Simulation summary

A gallium-for-silicon substitution (Ga_Si) (5-fold site) in La2ScPd4Si3 (C222) (1/9 substitution) was studied in SevenNet-0 (machine-learned potential), where its substitution energy equals 0.35 eV.
Zn5CdS2SeTe3 (Cm) was studied in HSE06, where its average volume per atom equals 25.7 Å3/atom.
IrAg2NiAl4 (Fmm2) was studied in vdW-DF2, where its D(E) averaged from about 0.4 eV below to about 0.4 eV above E_F equals 0.273 states/eV per atom.
A (10-10) film of MgScCu2 (about 11 Å thick (on the ordered crystal's own axes)) was studied in PBEsol, where its WF equals 3.76 eV.
Within EAM (force field), TiTa5Ni2 (P-4m2) is found to have an isotropic shear modulus μ (Hill approximation) of 37.66 GPa, a polycrystalline Young's modulus (Hill) of 103.0 GPa, a stiffness matrix element C11 of 270.3 GPa, a stiffness matrix element C12 of 64.66 GPa, a stiffness matrix element C13 of 62.31 GPa and a stiffness matrix element C33 of 254.4 GPa.
The (11-20) face of ScSb (scandium antimonide) (P6_3/mmc) (film thickness 6.1 Å) was studied in mBEEF, where its EA equals 4.35 eV.
Within PBEsol, a neutral sodium vacancy (V_Na) (site 2 of 2) in Na2ScCrSe4 (P2/m) (32-atom host supercell) (remark: doubtful: the moment doesn't fit the electron count, so bands are partly filled on this k-mesh) is found to have a theoretical largest energy gap near the Fermi level of 0.512 eV and a theoretical electronic gap between occupied and empty levels of 0.000 eV.
A neutral germanium vacancy (V_Ge) (site 7 of 8) in Ge8SiC (Imm2) (supercell size: 50 atoms, reference: pure elements) was studied in r²SCAN+D3(BJ)-ATM (remark: doubtful: it includes the strain energy of another functional's geometry), where its E_form equals 1.89 eV.